compound; method; compression modulus [GPa]
cubic CsHgCl3; DFT (LDA); 42